Simulation summary

ferroelectric orthorhombic hafnium oxide; r²SCAN; density: 10.47 g/cm³; energy above competing phases: 20 meV/atom; cohesive energy: 7.80 eV/atom; vs experiment: HfO2 (monoclinic, P21/c): cohesive energy = 7.6959 eV per atom (0 K); HfO2 (phase not stated): density = 10.2 g/cm³
monoclinic HfSe3 (hafnium triselenide) in No. 11, scheme: MBD-FI, parts: layers; HSE06+TS (on r2SCAN+D4's structures); exfoliation energy in HSE06+TS: 24.7 meV/Å²
chalcopyrite-type CuPN2; HSE; theoretical least direct gap: 3.64 eV
monoclinic Mg3Au6Zn intermetallic in No. 11; r²SCAN; density: 12.81 g/cm³; energy above competing phases: 9 meV/atom; cohesive energy: 3.16 eV/atom; states at Fermi level: 0.26 per eV per atom
rhombohedral lutetium tungsten oxide Lu6WO12 in No. 148; r2SCAN+rVV10; bulk modulus: 170 GPa
macedonite (lead titanate); HSEsol; magnetic moment: 0.00 μB per atom
GdTiO3 in Pnma; r²SCAN; largest atomic moment: 6.80 μB; magnetisation: 1.19 T; lead of parallel spins over the best other order: -35 meV per magnetic atom; vs experiment: saturation moment per atom = 1.16 μB (at high field, magnetization)
η-Ta2N3(101) slab; r²SCAN; surface energy: 1.85 J/m²
triclinic LaBN2 in No. 2; DD-r2SCANH with spin-orbit coupling; theoretical band gap: 3.57 eV
LuAl7Ge8O28 in P1, no spin; HSE; formation energy: -2.37 eV per atom
monoclinic titanium molybdenum nitride Ti5MoN6 in No. 12, anion: N; r²SCAN; energy of hydrolysis to NH3: -0.99 eV per H₂O
monoclinic samarium copper sulfide SmCuS2(102) slab in No. 14; r²SCAN; surface energy: 0.52 J/m²